Simulation summary

Formula, Space group, Method, Result
MgCu2Ga, P63/mmc, DFT (r2SCAN), absolute value of the nuclear quadrupole coupling constant of copper 5.96 MHz; Cu NQR frequency ν_NQR (highest line) 2.98 MHz; electric field gradient Vzz at Ga 13.0 ×10²¹ V/m²; EFG asymmetry (Ga) 0.00; absolute value of the nuclear quadrupole coupling constant of gallium 53.6 MHz; Ga NQR frequency ν_NQR (highest line) 26.8 MHz
C2H9GeNO, Pnma, r2SCAN+rVV10, absolute value of the nuclear quadrupole coupling constant of oxygen 13.0 MHz; O NQR frequency ν_NQR (highest line) 3.61 MHz
Ta6CoGa2, P-62m, DFT (r2SCAN), absolute value of the nuclear quadrupole coupling constant of gallium 22.3 MHz; Ga NQR frequency ν_NQR (highest line) 11.1 MHz
SrZnBr4, "I41/a, no. 88", r2SCAN+rVV10, absolute value of the nuclear quadrupole coupling constant of zinc 6.44 MHz; Zn NQR frequency ν_NQR (highest line) 1.93 MHz; electric field gradient Vzz at Br 23.7 ×10²¹ V/m²; EFG asymmetry (Br) 0.53; absolute value of the nuclear quadrupole coupling constant of bromine 177 MHz; Br NQR frequency ν_NQR (highest line) 92.5 MHz
Rb2PtO2, I4/mmm, DFT (r2SCAN), absolute value of the nuclear quadrupole coupling constant of oxygen 0.158 MHz; O NQR frequency ν_NQR (highest line) 0.048 MHz
VCo4Ge2, R-3m, DFT (r2SCAN), absolute value of the nuclear quadrupole coupling constant of germanium 3.87 MHz; Ge NQR frequency ν_NQR (highest line) 0.645 MHz
Ti4CuGaC2, "P-6m2, no. 187", DFT (r2SCAN), absolute value of the nuclear quadrupole coupling constant of gallium 63.7 MHz; Ga NQR frequency ν_NQR (highest line) 31.9 MHz; electric field gradient Vzz at C 0.21 ×10²¹ V/m²; EFG asymmetry (C) 0.00
C17H16BrNO, P21, r2SCAN+rVV10, absolute value of the nuclear quadrupole coupling constant of nitrogen 5.37 MHz; N NQR frequency ν_NQR (highest line) 4.19 MHz; electric field gradient Vzz at Br 71.6 ×10²¹ V/m²; EFG asymmetry (Br) 0.07; absolute value of the nuclear quadrupole coupling constant of bromine 534 MHz; Br NQR frequency ν_NQR (highest line) 267 MHz